DFT results

Calculations on a Pbcn ZrO2 (010) slab in vacuum (6 cation layers) (indexed on a 5.0 × 5.6 × 5.2 Å cell, with 1 H2O taken up on each face per 26 Å² cell) with r2SCAN on r2SCAN+rVV10 geometries (remark: not checked against measurements) yield an energy of the crystal that it was cut from relative to the bulk monoclinic (P21/c) phase of 125.9 meV per cation.
With HSE06 on r2SCAN+rVV10 geometries, we obtain for a free-standing (001) film of 2 cation layers cut from polar orthorhombic (Pca21) HfO2 (polar axis c, with 2 H2O taken up on each face per 26 Å² cell) (remark: not checked against measurements) an energy of the crystal that it was cut from relative to the bulk monoclinic (P21/c) phase of 72.4 meV per cation.